We ran HSE06 on r²SCAN geometries on an O atom (bonded to 1 In and 2 Ga; 3.76 Å from the defect) at an O vacancy holding two H (charge +2; as one H on metal and a hydroxyl; the missing O was bonded to 4 Ga; nearest metals Ga at 1.8 Å, Ga at 2.0 Å, Ga at 2.2 Å, Ga at 2.2 Å and Ga at 3.3 Å) in non-crystalline In-Ga oxide of metal composition In:Ga = 1:2 (remark: such values missed their lab check; a learned potential made the glass) and found that its nuclear quadrupole coupling constant C_Q of ¹⁷O is 5.35 MHz.
When an O atom (bonded to 2 In, 1 Ga and 1 Zn; 3.00 Å from the defect) at interstitial H (charge -1; as a hydroxyl; nearest metals In at 2.6 Å, Zn at 2.7 Å, In at 2.7 Å, In at 2.7 Å and In at 2.8 Å) in amorphous oxide with a metal composition of In:Ga:Zn = 2:1:2 is calculated with LAK on r²SCAN geometries (remark: such values missed their lab check; a learned potential made the glass; it may ionize in a larger cell; metals trap two of the electrons, and in HSE06 such forms are almost never as stable as charge +1; includes a lasting rearrangement of the glass), the nuclear quadrupole coupling constant C_Q of ¹⁷O is -1.40 MHz.
When an O atom (bonded to 4 In; 3.24 Å from the defect) at an O vacancy holding two H (charge +2; as one H on metal and a hydroxyl; the missing O was bonded to 4 In; nearest metals In at 2.1 Å, In at 2.2 Å, In at 2.3 Å, In at 2.7 Å and In at 3.6 Å) in amorphous oxide with a metal composition of In:Ga:Zn = 4:1:1 is calculated with HSE06 on r²SCAN geometries (remark: such values missed their lab check; a learned potential made the glass; includes a lasting rearrangement of the glass), the nuclear quadrupole coupling constant C_Q of ¹⁷O is 2.98 MHz.
We ran DFT-r2SCAN on an O atom (bonded to 1 In, 1 Ga and 2 Zn; 4.00 Å from the defect) at interstitial H (charge +1; as a hydroxyl; nearest metals Zn at 2.4 Å, In at 2.6 Å, In at 2.7 Å, Zn at 2.9 Å and Zn at 3.0 Å) in amorphous InGaZnO4 (cooled at 3 K/ps) (remark: such values missed their lab check; a learned potential made the glass) and found that its nuclear quadrupole coupling constant C_Q of ¹⁷O is -2.92 MHz and its EFG tensor asymmetry is 0.47.
When an O atom (bonded to 2 In and 2 Zn; 2.92 Å from the defect) at interstitial H (charge -1; as H on metal; nearest metals In at 1.9 Å, In at 2.0 Å, In at 2.2 Å, Zn at 2.9 Å and In at 3.5 Å) in amorphous In-Ga-Zn oxide (In:Ga:Zn = 5:1:6) is calculated with HSE06 on r²SCAN geometries (remark: such values missed their lab check; a learned potential made the glass; usually not the lowest form at this charge; includes a lasting rearrangement of the glass), the nuclear quadrupole coupling constant C_Q of ¹⁷O is -1.42 MHz.
When an O atom (bonded to 4 Zn; 3.73 Å from the defect) at an O vacancy (charge 0; the missing O was bonded to 1 In and 3 Zn; nearest metals In at 1.3 Å, Zn at 1.7 Å, Zn at 2.4 Å, Zn at 2.6 Å and Zn at 3.5 Å) in non-crystalline In-Zn oxide of metal composition In:Zn = 1:2 is calculated with HSE06 on r²SCAN geometries (remark: such values missed their lab check; a learned potential made the glass), the nuclear quadrupole coupling constant C_Q of ¹⁷O is 3.21 MHz.
We ran LAK on r²SCAN geometries on an O atom (bonded to 3 In and 1 Ga; 2.96 Å from the defect) at interstitial H (charge -1; as a hydroxyl; nearest metals In at 2.6 Å, Ga at 2.6 Å, Ga at 2.8 Å, In at 2.8 Å and In at 3.1 Å) in amorphous oxide with a metal composition of In:Ga:Zn = 10:1:1 (remark: such values missed their lab check; a learned potential made the glass; it may ionize in a larger cell; metals trap two of the electrons, and in HSE06 such forms are almost never as stable as charge +1; includes a lasting rearrangement of the glass; the sign means little, as η is near 1) and found that its nuclear quadrupole coupling constant C_Q of ¹⁷O is -1.47 MHz.
We ran LAK on r²SCAN geometries on an O atom (bonded to 3 Ga; 1.67 Å from the defect) at interstitial H (charge -1; as a hydroxyl; nearest metals Ga at 2.4 Å, Ga at 2.7 Å, Ga at 2.8 Å, Ga at 2.9 Å and Ga at 3.1 Å) in amorphous Ga₂O₃ (remark: such values missed their lab check; a learned potential made the glass; metals trap two of the electrons, and in HSE06 such forms are almost never as stable as charge +1) and found that its nuclear quadrupole coupling constant C_Q of ¹⁷O is 4.40 MHz.
We ran HSE06 on r²SCAN geometries on an O atom (bonded to 4 In; 2.68 Å from the defect) at an O vacancy holding one H (charge +1; as H on metal; the missing O was bonded to 4 In; nearest metals In at 1.9 Å, In at 2.2 Å, In at 2.3 Å, In at 2.5 Å and In at 3.7 Å) in amorphous In₂O₃ (remark: such values missed their lab check; a learned potential made the glass) and found that its nuclear quadrupole coupling constant C_Q of ¹⁷O is 3.33 MHz.
When an O atom (bonded to 2 In and 1 Ga; 2.56 Å from the defect) at an O vacancy holding one H (charge +1; as H on metal; the missing O was bonded to 1 In and 2 Ga; nearest metals Ga at 2.0 Å, In at 2.0 Å, Ga at 2.4 Å, Ga at 3.5 Å and Zn at 3.5 Å) in amorphous In-Ga-Zn oxide (In:Ga:Zn = 2:3:1) is calculated with LAK on r²SCAN geometries (remark: such values missed their lab check; a learned potential made the glass), the nuclear quadrupole coupling constant C_Q of ¹⁷O is 4.35 MHz.
When an O atom (bonded to 3 In and 1 Zn at 1.91 to 2.27 Å) in non-crystalline In-Zn oxide of metal composition In:Zn = 2:1 (defect-free, quenched sample 2) is calculated with r²SCAN with semicore states (remark: such values missed their lab check; a learned potential made the glass), the nuclear quadrupole coupling constant C_Q of ¹⁷O is -1.78 MHz.
When an O atom (bonded to 2 Ga and 1 Zn; 2.54 Å from the defect) at an O vacancy holding one H (charge +1; as H on metal; the missing O was bonded to 3 Ga; nearest metals Ga at 1.9 Å, Ga at 2.3 Å, Ga at 2.3 Å, Zn at 2.5 Å and Ga at 3.4 Å) in amorphous oxide with a metal composition of In:Ga:Zn = 1:2:1 is calculated with DFT-r2SCAN (remark: such values missed their lab check; a learned potential made the glass), the nuclear quadrupole coupling constant C_Q of ¹⁷O is 5.23 MHz and the EFG tensor asymmetry is 0.16.
When an O atom (bonded to 3 In and 1 Ga at 1.93 to 2.30 Å) in amorphous oxide with a metal composition of In:Ga:Zn = 2:2:1 (defect-free, quenched sample 1) is calculated with r²SCAN with semicore states (remark: such values missed their lab check; a learned potential made the glass), the nuclear quadrupole coupling constant C_Q of ¹⁷O is -3.22 MHz.
When an O atom (bonded to 3 In and 1 Zn; 2.78 Å from the defect) at interstitial H (charge -1; as a hydroxyl; nearest metals In at 2.3 Å, In at 2.4 Å, In at 2.4 Å, In at 2.8 Å and In at 2.9 Å) in amorphous oxide with a metal composition of In:Ga:Zn = 3:1:2 is calculated with HSE06 on r²SCAN geometries (remark: such values missed their lab check; a learned potential made the glass; it may ionize in a larger cell; metals trap two of the electrons, and in HSE06 such forms are almost never as stable as charge +1), the nuclear quadrupole coupling constant C_Q of ¹⁷O is -2.64 MHz.
We ran LAK on r²SCAN geometries on an O atom (bonded to 2 In and 2 Zn; 3.64 Å from the defect) at an O vacancy holding one H (charge +1; as H on metal; the missing O was bonded to 4 In; nearest metals In at 2.0 Å, In at 2.3 Å, In at 2.5 Å, In at 2.7 Å and In at 3.6 Å) in amorphous In-Ga-Zn oxide (In:Ga:Zn = 2:1:1) (remark: such values missed their lab check; a learned potential made the glass) and found that its nuclear quadrupole coupling constant C_Q of ¹⁷O is -2.85 MHz.
We ran LAK on r²SCAN geometries on an O atom (bonded to 4 Zn; 2.75 Å from the defect) at an O vacancy (charge +2; the missing O was bonded to 4 Zn; nearest metals Zn at 2.3 Å, Zn at 2.7 Å, Zn at 2.8 Å, Zn at 3.4 Å and Zn at 3.7 Å) in non-crystalline Ga-Zn oxide of metal composition Ga:Zn = 1:5 (remark: such values missed their lab check; a learned potential made the glass) and found that its nuclear quadrupole coupling constant C_Q of ¹⁷O is 2.25 MHz.